Formula  Space group  Method  Result
Co2ZnGa  P4/mmm, #123  DFT-r2SCAN  antiferromagnetic transition temperature 339 K; mean-field estimate of the ordering temperature 505 K; Weiss temperature -730 K; spin wave (SW) bandwidth WSW 450 meV; max. magnon speed 150 km s⁻¹; minimum spin-wave velocity 57 km s⁻¹
Ba3CaIrO6  R-3c, #167  DFT-r2SCAN  stiffness coefficient c11 161 GPa; stiffness coefficient c12 79.3 GPa; stiffness coefficient c13 63.6 GPa; stiffness coefficient c33 204 GPa; stiffness coefficient c44 49.9 GPa; stiffness coefficient c14 2.5 GPa